TbPtCdIn4 in P4/mmm, no. 123 / DFT-r2SCAN (remark: 4f moments left out) / magnetization M: 0.00 μ_B/atom
HgZn2Te3 in Cc, no. 9 / r2SCAN+rVV10 / magnetization M: 0.00 μ_B/atom
BaSbAs2 in C2/m, no. 12 / optB86b-vdW / magnetization M: 0.00 μ_B/atom
Y4Pd15Bi in P4/mmm, no. 123 / DFT-r2SCAN / magnetization M: 0.00 μ_B/atom
GeI2Br2 in C2/c / r2SCAN+rVV10 / magnetization M: 0.00 μ_B/atom
PdSe4S2I2 in P-1, no. 2 / optB86b-vdW / magnetization M: 0.00 μ_B/atom
Rb2MnO4 in Pnma / r2SCAN+U (remark: the magnetic order is undecided) / magnetization M: 0.14 μ_B/atom
Fe3Ru in P-6m2, no. 187 / DFT-r2SCAN / magnetization M: 0.00 μ_B/atom
MgTi4O8 in F-43m / DFT-r2SCAN (remark: the magnetic order is undecided) / magnetization M: 0.00 μ_B/atom
LaI4 in P-1 / rev-vdW-DF2 / magnetization M: 0.00 μ_B/atom
Cd2GeSiP4 in I-4 / r2SCAN+rVV10 / magnetization M: 0.00 μ_B/atom
Ta3V2B6 in Cmmm, no. 65 / DFT-r2SCAN / magnetization M: 0.00 μ_B/atom